DFT results

Calculations on Ge9C (R3m) with SevenNet-l3i5 (machine-learned potential) yield a lowest optical phonon frequency at Γ (imaginary shown as negative) of 40.00 cm^-1.